Simulation summary

| compound | symmetry | case | theory | cell volume per atom [Å^3/atom] |
|---|---|---|---|---|
| Ba₂O₆PbZr | P4/mmm | +2% axial strain in the [110] direction | PET-OMat-S+D3(BJ) (machine-learned potential) | 15.6 |